- zinc-blende SiGe in F-43m, (110) surface, 5.9 Å film, hydrogen-capped: PBE (remark: doubtful: it includes the strain energy of another functional's geometry) surface energy referenced to the bulk and molecular H2 0.235 J m⁻²